[a fit to the RPA's screening (on r2SCAN's bands)] Al2 Ga1 N3 (P6_1, hexagonal): inverse range of the dielectric screening = 1.39 Å⁻¹
[r²SCAN] CsMg4Ga5Te12 (P1): magnetic moment per atom = 0.00 μ_B/atom
[r2SCAN+rVV10] C4 Ge1 Si3 (Pmn2_1, orthorhombic): K0 = 221 GPa
[r2SCAN+U] monoclinic Na2CoSiO4: maximum local magnetic moment = 2.50 μB, volume magnetization μ0M = 0.00 T, FM stabilisation energy against the most favourable competing order = -1 meV per magnetic atom; vs lab value: Na2CoSiO4 (phase not stated): ordered moment = 2.7 μB (for Co, 1.2 K)
[r²SCAN] Ce4Os7 (P-3m1), (0001) surface: work function = 1.65 eV
[r2SCAN+rVV10] SiTe2 (P21/c): enthalpy of formation = -0.07 eV per atom
[RPBE] Ba2Pd3PtTl2In2 (Pm), (11-2) surface: ΔE_ads of undissociated CO2 at the RPBE level = -0.49 eV
[r2SCAN+rVV10] Sc1 Te4 Zn2(0001) surface (P-3m1, trigonal): work function = 6.22 eV
[r²SCAN] Gd4Cr4SiO20 (I41/amd): D_calc = 4.92 g cm⁻³, formation energy ΔEcp relative to the most competing phases = -12 meV/atom, cohesive energy = 5.86 eV per atom
[r²SCAN] Bi1 Os1 Se1 (P2_1/c, monoclinic): K0 = 131 GPa
[r2SCAN+rVV10] PdPtIn2 (Fm-3m), (110) surface: surface energy σ = 1.11 J/m^2
[r2SCAN+U] Ir2 Mo3 O12 (Ia-3d, cubic): magnetic moment per atom = 0.00 μ_B/atom